DFT results

Crystal; Symmetry; Case; Functional; Computed smallest direct gap [eV]
MgSbO2F; P21/m, No. 11; uniaxial strain ε = -2% along [001]; HSE06; 4.880